Simulation summary

r²SCAN+rVV10 predicts that the reaction Rh(HCOO)2* + HCOOH(g) → Rh(HCOO)3* + 0.5 H2(g) at the added Rh atom (originally bonded to 3 Rh) on Rh(111) with an adatom (periodic surface cell, 1.55 nm² in area) (remark: not checked against measurements; a state may be metastable; its electronic state is in doubt; r2SCAN+rVV10's magnetism here may be an artefact) has a reaction energy of the ligand's uptake of -0.88 eV.

ωB97M-V//ωB97X-D3(BJ) gives gaseous Al(tBu) (name: (tert-butyl)aluminium) a change in the cation's energy on relaxing from the neutral's geometry of -0.27 eV.